Simulation summary

A Si atom (bonded to 3 O at 1.60 to 1.64 Å and 1 C at 1.88 Å; 1.3 Å into the amorphous SiO2 from the interface at the C face (000-1) of 4H-SiC) in a stack of 4H-SiC/SiO2 heterostructure formed on the polar faces (model no. 3) was studied in hybrid DFT (HSE06) (remark: one small model of the interface), where its q_Si (IAO, ground state) equals 1.65 e.
the surface reaction SiCl2F* → SiClF* + Cl* on the Ni-terminated δ-Ni2Si(100) surface (axes b < a < c) was studied in r2SCAN+rVV10//rev-vdW-DF2 (remark: not checked against measurements), where its ΔE of reaction with adsorbates at infinite separation equals -0.36 eV.
gaseous Ni(NH2) (name: amidonickel) was studied in ωB97X-D3(BJ), where its vibrational wavenumber in the harmonic approximation (mode 1 out of 6, lowest first) equals 117 1/cm, its vibrational wavenumber in the harmonic approximation (mode 2 out of 6, lowest first) equals 619 1/cm, its vibrational wavenumber in the harmonic approximation (mode 3 out of 6, lowest first) equals 670 1/cm, its vibrational wavenumber in the harmonic approximation (mode 4 out of 6, lowest first) equals 1537 1/cm, its vibrational wavenumber in the harmonic approximation (mode 5 out of 6, lowest first) equals 3593 1/cm and its vibrational wavenumber in the harmonic approximation (mode 6 out of 6, lowest first) equals 3690 1/cm.
An O atom (bonded to H and O; donating an H bond to O) of intact adsorbed H2O2 on OH-terminated m-HfO2(-111) (terminal OH: 2.3 nm⁻², bridging OH: 2.3 nm⁻²) (0.76 nm⁻² coverage) was studied in HSE06 ΔSCF on r2SCAN+rVV10 geometries (remark: its lab check passed, but had no case like this; less sure, as electrons probably drifted into a level that the hole pulls down), where its O 1s XPS peak position on a binding-energy scale zeroed at the adsorbate-free surface's vacuum level and calibrated with one measured line equals 538.66 eV and its XPS chemical shift of O 1s from the substrate component equals 3.47 eV.
The reaction Sc(CH3)* + F* + CH4(g) → Sc(CH3)2* + HF(g) at a top Sc atom (originally bonded to 6 F) on sixfold-coordinated site on ScF3(100) (1.62 nm² supercell) was studied in r2SCAN+rVV10 (remark: not checked against measurements), where its reaction energy of the ligand's uptake equals 2.94 eV.
Within scalar-relativistic LDA, the argon–manganese neutral-atom pair in isolation (lowest electronic state found, classical scattering, repulsive part of the potential, vs. center-of-mass energy) (remark: not checked against measurements) is found to have a cross section for momentum transfer at an energy of 100 eV of 3.13 Å², a cross section for momentum transfer at an energy of 300 eV of 1.82 Å², a cross section for momentum transfer at an energy of 1000 eV of 0.940 Å² and a cross section for momentum transfer at an energy of 3000 eV of 0.440 Å².
A surface Rh atom (bonded to 9 Rh, and to C of the adsorbate; 0.1 Å above the adsorbate-free surface's top heavy atom) beside reacted GaEt3 (split into C2H5Ga (on Rh) and 2 × C2H5 (on Rh)) on pristine Rh(111) (1.01 nm⁻² coverage) was studied in r2SCAN+rVV10 (remark: other products may be lower), where its minimum bond distance r_min(Rh–Rh) equals 2.63 angstrom, its longest Rh–Rh bond length equals 2.78 angstrom and its length of the Rh-C bond to the adsorbed species equals 2.10 angstrom.
Within hybrid DFT (HSE06), Sb on Al's site in alpha-AlF3 [R-3c] (remark: the host's gap may be too narrow) is found to have a trap level E_t − E_v (0/−2) of 9.09 eV and a trap depth E_c − E_t (0/−2) of 1.45 eV.
Within PBE0-D3(BJ) on r2SCAN+rVV10 geometries, the reaction Ta-N + HF → Ta-F + H-N of one molecule with one Ta-N bond in glassy Ta3N5 (single reaction site picked for a low TS: breaking bond 2.08 Å, first shell of attacked Ta 6 N, first shell of leaving N 3 Ta, angles to the bond at leaving atom 90° and 100°) (remark: a learned potential made the glass) is found to have a calculated band gap E_g at Γ of the pristine host (no molecule present) of 3.08 eV.
the gas-phase dissociative ionization e⁻ + InCp → In⁺ + Cp + 2 e⁻ was studied in PBE0-D3(BJ)//ωB97X-D3(BJ) (remark: not checked against measurements), where its thermochemical threshold at 0 K equals 8.95 eV.
Within HSE06 on r2SCAN geometries, an O vacancy holding one H (charge 0; as H on metal; the missing O was bonded to 3 In; nearest metals In at 2.1 Å, In at 2.5 Å, In at 2.5 Å, In at 3.3 Å and In at 3.6 Å) in non-crystalline In2O3 (remark: not checked against measurements; a learned potential made the glass; it may ionize in a larger cell; this form is never the stable one in HSE06) is found to have a root-mean-square width of the entire electron spin resonance spectrum arising from indium, gallium and hydrogen hyperfine interactions of 543.4 mT, a standard deviation of the full EPR spectrum due to In, Ga and H hyperfine splittings excluding the largest-contributing nucleus of 47.0 mT and a spin participation ratio (as a fraction of a cell of about 180 atoms) of 0.028.
Within r2SCAN with HSE06 band edges, carbon at an interstitial site (C_i) in ordered Hf0.5Zr0.5O2 [P21, #4] (alloy with an ordered atomic arrangement) (remark: a lower state may be missing; the host's gap may be too narrow) is found to have a trap level E_t − E_v (−1/−2) of 3.84 eV and a trap depth E_c − E_t (−1/−2) of 1.87 eV.